Q: What does r²SCAN+U give for LaMn3Fe4O12 (No. 204)?
A: The D_calc is 5.67 g/cm3 and the energy relative to competing phases is 8 meV/atom.

Task: estimate the DFT (PBEsol) result for Ca2Th3Ge3 (No. 193).
Answer: ΔEf -0.56 eV atom⁻¹

Q: What does DFT (r2SCAN) give for Sr3MnGe2O9 (No. 164)?
A: The shear modulus of elasticity is 133 GPa and the Young's modulus is 324 GPa.

Task: estimate the the study of a defect in DD-RSH-CAM (with r²SCAN's lattice and size correction) result for a hydrogen interstitial in CaPbMg14Te16 (No. 115).
Answer: DD-RSH-CAM defect formation energy of the +1 hydrogen interstitial at the valence band edge (relative to gaseous H2) 1.15 eV

Q: What does DFT (r2SCAN) give for Mg4Al11O20 (No. 166)?
A: The K0 is 199 GPa.

Task: estimate the r²SCAN+rVV10 result for a (0001)-oriented surface of Zr4C3Bi2 (No. 164).
Answer: surface energy γ 0.19 J m-2

Q: What does r²SCAN+rVV10 give for Cd30TiSe32 (P-43m)?
A: The magnetization M is 0.00 μB/atom.

Q: What does DFT (r2SCAN) give for K2Zr3N4Te (No. 129)?
A: The ΔEf is -1.45 eV atom⁻¹.

Task: estimate the r²SCAN+U+rVV10 result for a (101)-oriented surface of Ti7F27 (No. 1) (remark: may be polar).
Answer: surface energy γ 0.28 J m-2

Task: estimate the DFT (r2SCAN) result for a single gallium impurity atom in scandium monogermanide (No. 63).
Answer: solution energy of Ga relative to its pure element 0.16 eV, enthalpy of solution of Ga at saturation 0.40 eV, misfit volume of Ga 2.1 Å3 and ΔH_sol(saturation) − ΔH_sol(elemental reference) 0.24 eV

Task: estimate the r²SCAN+U result for KNi2AlO6 (No. 148).
Answer: D_calc 3.58 g/cm3 and energy relative to competing phases -8 meV/atom

Task: estimate the DFT (r2SCAN) result for a hydrogen interstitial in willemite-II trisilicon tetranitride.
Answer: H-induced change in net cell magnetic moment (one atom added) 1 μB

Q: What does the RPA on formation and cohesion (on r²SCAN's orbitals) give for WNiPt (No. 15)?
A: The RPA formation energy is -0.17 eV atom⁻¹ and the cohesive energy E_coh from ACFDT-RPA is 6.26 eV atom⁻¹.

Q: What does r²SCAN+rVV10 give for Na3TaP2 (No. 72)?
A: The shear modulus of elasticity is 20 GPa and the Young's modulus is 50 GPa.

Task: estimate the DFT (r2SCAN) result for a (110)-oriented surface of CuMg2AlS4 (No. 31).
Answer: surface energy γ 0.50 J m-2

Q: What does r²SCAN+rVV10 give for Ni14In7WTe14 (No. 176)?
A: The D_calc is 8.22 g/cm3, the energy relative to competing phases is 63 meV/atom, the E_coh is 3.83 eV atom⁻¹ and the total density of states (TDOS) at EF is 0.68 per eV per atom.

Q: What does DFT (r2SCAN) give for a (0001)-oriented surface of Li2Ni2Ga2Al (No. 166) (nonmagnetic calculation)?
A: The surface energy γ is 0.73 J m-2.

Q: What does r²SCAN+D4 give for a (201)-oriented surface of antimony selenide bromide (No. 62)?
A: The surface energy γ is 0.19 J m-2.

Task: estimate the DFT (PBEsol) result for IrAl6 (Cmcm).
Answer: atomic volume 15.6 A^3/atom

Task: estimate the r²SCAN+rVV10 result for Li2Ga2C3 (No. 164).
Answer: atomic volume 13.9 A^3/atom

Task: estimate the DFT (r2SCAN) result for BaLa2Mn2O7 (No. 139).
Answer: ΔEf -3.00 eV atom⁻¹

Q: What does DFT (r2SCAN) give for a (20-25)-oriented surface of VMnCo3Si (No. 160)?
A: The surface energy γ is 2.43 J m-2.

Q: What does DFT (r2SCAN) give for K2Zn2ThSe3S2 (No. 63)?
A: The ΔEf is -1.47 eV atom⁻¹.

Q: What does DFT (r2SCAN) give for a (10-12)-oriented surface of Ba23HgSb8(BO3)8 (No. 156) (remark: may be polar)?
A: The surface energy γ is 0.61 J m-2.

Q: What does HSE06+D3 give for W4Sb(N2)(N3)23 (No. 1) (nonmagnetic calculation)?
A: The calculated bandgap energy is 1.20 eV.

Q: What does DFT (r2SCAN) give for a (001)-oriented surface of ScPt5Te2 (No. 139)?
A: The surface energy γ is 0.08 J m-2.

Q: What does DFT (PBEsol) give for a (010)-oriented surface of ThTaN3 (No. 31)?
A: The ionization potential is 4.81 eV.

Experiment gives InSe (phase not stated) a band gap of 1.26 eV.
Task: estimate the HSE06 with spin-orbit coupling result for InSe (R-3m).
Answer: calculated bandgap energy 1.63 eV

Q: What does r²SCAN+rVV10 give for MgBeTe2 (Pna21)?
A: The shear modulus of elasticity is 22 GPa and the Young's modulus is 58 GPa.

Task: estimate the r²SCAN+rVV10 result for Sr2PdO3 (No. 25).
Answer: K0 109 GPa

Task: estimate the DFT (r2SCAN) result for VNF (No. 123).
Answer: atomic volume 10.0 A^3/atom

Q: What does r²SCAN+rVV10 give for La6RuBi3Se2 (No. 12) (remark: the magnetic order is undecided)?
A: The max. atomic moment is 0.05 μB, the μ0M is 0.03 T, the magnitude of the spin polarisation of the Fermi-level density of states is 66 % and the magnetic energy difference ΔE = E_other − EFM (lowest-energy other order) is 3 meV per magnetic atom.